Computed values

PBEsol gives VHf3O8 (space group No. 12) a ΔHf of -3.28 eV/atom.
r2SCAN+rVV10 gives TaCoNiSi2 (space group I-4m2) a ΔHf of -0.47 eV/atom.
MACE-MPA-0 (machine-learned potential) predicts that Mg3B2S6 (space group No. 58) has a ΔHf of -0.95 eV/atom.
PBEsol gives NiMo (space group No. 187) a ΔHf of 0.14 eV/atom.
PBEsol predicts that Ag2KVF6 (space group Fm-3m) has a ΔHf of -1.89 eV/atom.
PBE predicts that Ge5C3 (space group No. 215) has a ΔHf of 0.60 eV/atom.
PBEsol gives AlTiBi2O6 (space group No. 38) a ΔHf of -2.14 eV/atom.
SevenNet-0 (machine-learned potential) predicts that Hf2Rb2O5 (space group No. 123) has a ΔHf of -2.80 eV/atom.
WC predicts that SnZn5 (space group No. 155) (remark: doubtful: it includes the strain energy of another functional's geometry) has a ΔHf of 0.11 eV/atom.
PBE predicts that Au2NiSrAs (space group No. 129) has a ΔHf of -0.46 eV/atom.
LAK gives CsBa2PCl2 (space group P-6m2) a ΔHf of -1.99 eV/atom.
PBEsol predicts that Ni4ScLuO8 (space group No. 12) has a ΔHf of -1.75 eV/atom.
LDA gives ReSnSe4 (space group No. 10) (remark: doubtful: it includes the strain energy of another functional's geometry) a ΔHf of -0.17 eV/atom.
PBE gives Sc3Mn3Ge2Si (space group P-62m) a ΔHf of -0.62 eV/atom.
PBE+U predicts that In4NiEu (space group No. 11) has a ΔHf of -0.33 eV/atom.
r2SCAN gives Al2Ga3Sb3As2 (space group No. 160) (remark: doubtful: it includes the strain energy of another functional's geometry) a ΔHf of -0.32 eV/atom.
rev-vdW-DF2 gives ZnSn3O4 (space group No. 8) a ΔHf of -1.28 eV/atom.
PBEsol gives ZnSiBi2 (space group No. 156) a ΔHf of 0.39 eV/atom.
PET-OMat-S (machine-learned potential) gives Sn2Pd3Sb2 (space group No. 8) a ΔHf of -0.41 eV/atom.
PBE gives Fe10Re2Dy (space group No. 71) a ΔHf of -0.04 eV/atom.
optB88-vdW predicts that ZrHfSe4 (space group No. 166) (remark: doubtful: it includes the strain energy of another functional's geometry) has a ΔHf of -1.05 eV/atom.
optB86b-vdW gives SiGe (space group No. 194) a ΔHf of 0.38 eV/atom.
PBEsol gives CrCo2Si (space group Fm-3m) a ΔHf of -0.36 eV/atom.
PBE+U predicts that MnSb2O6 (space group P321) has a ΔHf of -1.97 eV/atom.
PBE gives Cu2GeO2 (space group No. 15) (remark: doubtful: it includes the strain energy of another functional's geometry) a ΔHf of -0.64 eV/atom.
PBE predicts that TaSi5Ge6 (space group Pmm2) (remark: doubtful: it includes the strain energy of another functional's geometry) has a ΔHf of 0.28 eV/atom.
PBE predicts that Co5CrTa2B2 (space group No. 127) has a ΔHf of -0.34 eV/atom.
PBEsol predicts that GeSiC2 (space group P3m1) (remark: doubtful: the cell isn't fully relaxed) has a ΔHf of 0.65 eV/atom.
RPBE gives Cs6S2ICl (space group No. 187) (remark: doubtful: it includes the strain energy of another functional's geometry) a ΔHf of -1.16 eV/atom.
SCAN gives GeBiSbTe4 (space group No. 119) (remark: doubtful: it includes the strain energy of another functional's geometry) a ΔHf of 0.00 eV/atom.
PBEsol predicts that SnHfO4 (space group No. 88) has a ΔHf of -2.66 eV/atom.
MACE-MPA-0 (machine-learned potential) predicts that RuCrCl3Br3 (space group No. 146) (remark: doubtful: it includes the strain energy of another functional's geometry) has a ΔHf of -0.82 eV/atom.